Computed values

ordered Ga0.25Al0.75P in P-43m, No. 215, Au interstitial defect (Au_i), alloy with an ordered atomic arrangement
functional: r2SCAN with HSE06 band edges
remark: a lower state may be missing; a charge may not be stable
E_ZPL (hole capture, initial charge 0): 1.63 eV
lattice relaxation energy for hole capture by the 0 charge state: 0.60 eV
300 K emission peak width (FWHM) for capture of a VBM hole by the 0 charge state: 0.43 eV